Calculated properties

| Crystal | Symmetry | Theory | Enthalpy of formation [eV/atom] |
|---|---|---|---|
| Ba3Pd2Bi12 | I4/mmm | GGA-PBE | -0.36 |